Calculated properties

We ran r2SCAN on tetragonal potassium hexafluorogallate (I4/m, #87) and found that its theoretical E_g is 7.02 eV.